compound, space group, case, method, remark, surface energy [J/m²]
Ta-W compound Ta4W3, Cm, "(010) surface, 4.8 Å film", DFT (PBEsol), -, 3.56
Ru-Ir compound RuIr3, P4/mmm, "(110) surface, 5.7 Å film", DFT-LDA, doubtful: it includes the strain energy of another functional's geometry, 3.98
Mg-Ir-Ag-In compound MgIrAgIn, F-43m, "(110) surface, 9.1 Å film", DFT (PBEsol), -, 1.13
Sr-Zn-Ga compound SrZnGa2, Cmcm, "(110) surface, 8.5 Å film", BEEF-vdW, doubtful: it includes the strain energy of another functional's geometry, 0.67
(110) elpasolite Rb2NaCrF6 surface, -, 8.9 Å film, DFT (PBEsol), -, 0.46
Hf-Pd-Au compound Hf2Pd2Au, Cmcm, "(001) surface, 9.7 Å film", HSE06 hybrid DFT, doubtful: it includes the strain energy of another functional's geometry, 1.62
Fe5NiAl6, Cmmm, "(010) surface, 6.0 Å film", PET-OMat-S (machine-learned potential), -, 1.98
(311) Cu3Au-type NbIr3 surface, -, 3.5 Å film, r2SCAN meta-GGA, -, 3.29
Ta-Rh compound TaRh, P2/m, "(001) surface, 18.1 Å film", HSE06 hybrid DFT, doubtful: it includes the strain energy of another functional's geometry, 2.41
Y2CoMnO6 (yttrium cobalt manganese oxide), P21/c, "(010) surface, 8.3 Å film", r2SCAN meta-GGA, -, 1.56
(11-20) Tl3OAt surface, P63/mmc, 10.8 Å film, r2SCAN+D4, -, 0.23
Ti-Co-Cu compound Ti3Co2Cu, P-3m1, "(10-10) surface, 3.6 Å film", SevenNet-l3i5 (machine-learned potential), -, 1.95
RhCo4Ga5, P4/mmm, "(110) surface, 6.1 Å film", DFT (PBEsol), -, 1.69
TiNbSi (titanium niobium silicide), P-62m, "(10-10) surface, 17.6 Å film", mBEEF, doubtful: it includes the strain energy of another functional's geometry, 2.46
Sc-Pd-Sn compound Sc2Pd2Sn, P4/mbm, "(100) surface, 15.0 Å film", rev-vdW-DF2, doubtful: it includes the strain energy of another functional's geometry, 1.54
(11-20) Hf3ZrCN2 surface, R3m, 4.8 Å film, DFT (PBEsol), -, 2.76
Pd-Ni-Au-Sn compound Pd2NiAu3Sn6, C2/m, "(110) surface, 12.1 Å film", SOGGA, doubtful: it includes the strain energy of another functional's geometry, 1.08
(010) double perovskite Ca2AlTaO6 surface, -, 10.8 Å film, rev-vdW-DF2, doubtful: it includes the strain energy of another functional's geometry, 1.69
Ir-Cu-Zn compound Ir3CuZn4, I4/mmm, "(100) surface, 8.4 Å film", DFT (PBEsol), -, 1.82
Ba6PdAg5, Cmmm, "(100) surface, 8.4 Å film", MACE-MPA-0 (machine-learned potential), -, 0.36
Au-Cu compound Au6Cu7, R-3m, "(10-11) surface, 12.6 Å film", BEEF-vdW, doubtful: it includes the strain energy of another functional's geometry, 0.97
(101) argentic fluoride surface, I4/mcm, 3.7 Å film, r2SCAN+SOC, -, 0.34
V-Cr-Mn compound V4CrMn3, P4/mmm, "(110) surface, 4.0 Å film", DFT (PBEsol), -, 3.31
MgCd2Hg2Te5, Imm2, "(100) surface, 9.2 Å film", vdW-DF-C09, doubtful: it includes the strain energy of another functional's geometry, 0.37